crystal & symmetry & system & functional & result \\
\hline
trigonal CdPtF$_{6}$ & P-31c & on the lattice of ZnPtF6 & HSE & calculated E$_{g}$ 4.63 eV \\
orthorhombic MnFe$_{2}$Si$_{3}$ & Cmmm & on the lattice of MnFe2Ge3 & r²SCAN & mean nearest-neighbour distance 2.494 Å; average of the 6 shortest interatomic distances from the Si site 2.505 Å \\